Simulation summary

formula  space group  system  theory  surface energy γ [J m-2]
double perovskite Sr2AlSbO6(111) surface  -  top layer a half-occupied layer of Al, then SrO3  r²SCAN  1.8
orthorhombic Ho2ZnS4(001) surface  No. 62  top layer Zn, then a half-occupied layer of S, S and 4 Ho  r²SCAN  0.8